Within transition-state theory on r2SCAN+rVV10, the reaction O-SiCl3* + H2O + H2O → O-SiCl2(OH)* + HCl + H2O (co-reactant's ligand exchange; following O-H* + SiCl4 → O-SiCl3* + HCl; the grafted Si is bonded to one O of the surface) on SiO2(101) surface (α-cristobalite) bearing 4.9 OH/nm² as single silanols (1.63 nm² cell) (remark: this method missed its lab check on barriers; a higher saddle may lie on the way; the products lie above the transition state) is found to have a log10 k_ads→TS (k in s⁻¹) at 100 °C of 4.5, a log10 k_ads→TS (k in s⁻¹) at 200 °C of 6.0, a log10 k_ads→TS (k in s⁻¹) at 300 °C of 6.9 and a log10 k_ads→TS (k in s⁻¹) at 400 °C of 7.6.
Within HSE06 on r2SCAN geometries, an In atom (bonded to 6 O at 2.08 to 2.49 Å) in InGaZnO4 (amorphous, low density, 5.53 g/cm³) (defect-free, quenched sample 1) (remark: such values missed their lab check, which had only other elements; a learned potential made the glass; the sign means little, as η is near 1) is found to have a C_Q(¹¹⁵In) of -147 MHz.